Simulation summary

Within DFT-LDA, tetragonal TiFe$_2$In (P4/mmm, tetragonal) (spins parallel) is found to have a net spin moment of 0.2 Bohr magnetons per atom. CrNi7 (Fm-3m) was studied in GGA-PBEsol, where its net spin moment equals 0.6 Bohr magnetons per atom. Within HSE06 hybrid DFT, orthorhombic Ca$_2$Co$_2$CuO$_5$ (Amm2, orthorhombic) (+2% biaxial strain in the (001) plane) (remark: doubtful: the result may owe much to the strain of another method's geometry) is found to have a net spin moment of 0.5 Bohr magnetons per atom. Within BEEF-vdW, tetragonal Cr$_2$Ru$_3$Ga (P4/mmm, tetragonal) is found to have a net spin moment of 0.5 Bohr magnetons per atom. trigonal Fe$_5$Ge (P$\bar{3}$m1, trigonal) (-1% biaxial strain in the (11-20) plane) was studied in GGA-PBEsol, where its net spin moment equals 1.6 Bohr magnetons per atom. Co3Pd (P63/mmc) (spins ferromagnetic) was studied in GGA-PBEsol, where its net spin moment equals 1.4 Bohr magnetons per atom. Within GGA-PBEsol, tetragonal MnAuLi (I4mm, tetragonal) (spins 120° spiral) is found to have a net spin moment of 0.0 Bohr magnetons per atom. Within BEEF-vdW, orthorhombic TiTaCo$_4$Pt$_2$ (Pmm2, orthorhombic) is found to have a net spin moment of 0.3 Bohr magnetons per atom. orthorhombic PdCo$_2$PtGe$_2$ (Amm2, orthorhombic) was studied in HSE12s, where its net spin moment equals 0.0 Bohr magnetons per atom. rhombohedral Fe$_2$Co$_2$Ga (R$\bar{3}$m, rhombohedral) was studied in HSE06 hybrid DFT, where its net spin moment equals 1.8 Bohr magnetons per atom. orthorhombic ZrFe$_5$B$_2$ (Immm, orthorhombic) (spins ferromagnetic) was studied in GGA-PBEsol, where its net spin moment equals 1.1 Bohr magnetons per atom. Cr2FeGaN (P4/mmm) (+2.4% biaxial strain in the (001) plane, other dimensions held) was studied in PBEsol+SOC, where its net spin moment equals 0.3 Bohr magnetons per atom.